DFT results

(Al, Ta) co-doped rutile TiO2 with 1 Al and 1 Ta on Ti sites in 8 formula units, SnO2-clamped (110) epitaxial film, most stable arrangement identified, space group Cm by LDA (remark: not checked against measurements; functionals give different space groups; for one orientation of the dopants) → computed bandgap 2.07 eV
In-doped wurtzite AlN with In on 8.33% of cation sites, (0001) film, εxx = εyy = 0%, single SQS cell (Al44In4N48) by r²SCAN+rVV10 (remark: the same calculation in HSE06 missed its lab check) → computed bandgap (counting any defect levels) 4.01 eV